{"formula": "3-atom Mg cluster on TiN(111) capped by 1 ML O occupying the N sites of the following layer", "case": "most stable 3D or vertical isomer", "xc": "r2SCAN+rVV10", "remark": "an idealized termination", "shortest Mg-Mg distance in the cluster [Å]": 2.99, "shortest distance to a surface O atom [Å]": 2.01, "total Bader charge of the cluster [e]": 2.72, "sum of the Hirshfeld spin moments of the cluster atoms [Bohr magnetons]": 0.8, "E_adh (vs. isolated cluster at its as-adsorbed geometry, positive if bound) [eV]": 5.85}